First-principles data

Compound & Space group & Method & Remark & Formation energy [eV/atom] \\
\hline
magnesium zinc oxide Mg$_3$ZnO$_4$ & R$\bar{3}$m & revPBE & doubtful: it includes the strain energy of another functional's geometry & -2.19 \\